[PBE0-D3(BJ)//ωB97X-D3(BJ)] gas-phase dissociative ionization e⁻ + PMe2(SiMe3) → PMe(SiMe3)⁺ (rearranged) + CH3 + 2 e⁻ (remark: not checked against measurements): thermochemical reaction threshold ΔE(0 K) = 9.92 eV
[r2SCAN-D4//ωB97X-D3(BJ)] the gas-phase dissociative ionization e⁻ + MnCp(CO)(PH3) → Mn(CO)(PH3)⁺ + Cp + 2 e⁻ (remark: not checked against measurements; a ground state's spin is unsure): thermochemical reaction threshold ΔE(0 K) = 9.72 eV
[PBE0-D3(BJ)//ωB97X-D3(BJ)] gas-phase dissociative electron attachment e⁻ + Nb(O)HEt2 → Nb(O)HEt⁻ (rearranged) + C2H5 (remark: not checked against measurements): thermochemical reaction threshold ΔE(0 K) = 1.75 eV
[PBE0-D3(BJ)//ωB97X-D3(BJ)] gas-phase dissociative ionization e⁻ + Hf(NMe2)3(O2CH) → Hf(NMe2)3⁺ + O2CH + 2 e⁻ (remark: not checked against measurements): thermochemical reaction threshold ΔE(0 K) = 10.92 eV
[B2GP-PLYP-D3(BJ)//ωB97X-D3(BJ)] the gas-phase dissociative ionization e⁻ + Fe(C6H6)(C4H6) → Fe(C4H6)⁺ + C6H6 + 2 e⁻, ligand: butadiene (remark: not checked against measurements; the double hybrid and the other functionals disagree; spin-contaminated): thermochemical reaction threshold ΔE(0 K) = 9.78 eV
[B2GP-PLYP-D3(BJ)//ωB97X-D3(BJ)] the gas-phase dissociative ionization e⁻ + Ti(SiH3)(NMe2)3 → Ti(NMe2)3⁺ + SiH3 + 2 e⁻ (remark: not checked against measurements): thermochemical reaction threshold ΔE(0 K) = 8.01 eV
[B2GP-PLYP-D3(BJ)//ωB97X-D3(BJ)] gas-phase dissociative electron attachment e⁻ + MgCpPh → MgPh + Cp⁻ (remark: not checked against measurements): thermochemical reaction threshold ΔE(0 K) = 1.78 eV
[r2SCAN-D4//ωB97X-D3(BJ)] gas-phase dissociative ionization e⁻ + Mo(CO)5(SMe2) → Mo(CO)4(SMe2)⁺ + CO + 2 e⁻ (remark: not checked against measurements): thermochemical reaction threshold ΔE(0 K) = 9.08 eV
[PBE0-D3(BJ)//ωB97X-D3(BJ)] gas-phase ion-pair formation e⁻ + ScCp2(SiH3) → ScCp2⁺ + SiH3⁻ + e⁻ (remark: not checked against measurements): thermochemical reaction threshold ΔE(0 K) = 6.26 eV
[PBE0-D3(BJ)//ωB97X-D3(BJ)] gas-phase ion-pair formation e⁻ + CrCp(NH2) → CrCp⁺ + NH2⁻ + e⁻ (remark: not checked against measurements): thermochemical reaction threshold ΔE(0 K) = 9.38 eV
[r2SCAN-D4//ωB97X-D3(BJ)] gas-phase ion-pair formation e⁻ + Pt(MeCp)HMe2 → Pt(MeCp)HMe⁺ + CH3⁻ + e⁻ (remark: not checked against measurements): thermochemical reaction threshold ΔE(0 K) = 9.10 eV
[CCSD(T)//ωB97X-D3(BJ)] the gas-phase ion-pair formation e⁻ + CrCpF → CrF⁺ + Cp⁻ + e⁻ (remark: not checked against measurements): thermochemical reaction threshold ΔE(0 K) = 9.62 eV
[r2SCAN-D4//ωB97X-D3(BJ)] the gas-phase dissociative electron attachment e⁻ + Mo(CO)5(NMe3) → Mo(CO)4(NMe3)⁻ + CO (remark: not checked against measurements): thermochemical reaction threshold ΔE(0 K) = 0.33 eV
[CCSD(T)//ωB97X-D3(BJ)] the gas-phase dissociative electron attachment e⁻ + Htriaz → (CH3)2CHNN⁻ (as loosely held pieces) + NHiPr, parent molecule: 1,3-diisopropyltriazene (remark: not checked against measurements): thermochemical reaction threshold ΔE(0 K) = 1.20 eV
[PBE0-D3(BJ)//ωB97X-D3(BJ)] gas-phase dissociative ionization e⁻ + Ti(SiMe3)(OMe)3 → Ti(OMe)3 + SiMe3⁺ + 2 e⁻ (remark: not checked against measurements): thermochemical reaction threshold ΔE(0 K) = 8.19 eV
[PBE0-D3(BJ)//ωB97X-D3(BJ)] dissociative electron ionisation of isolated Cr(CO)4(NH3) (products: Cr(CO)3(NH3), CO⁺, 2 e⁻) (remark: not checked against measurements): thermochemical reaction threshold ΔE(0 K) = 15.61 eV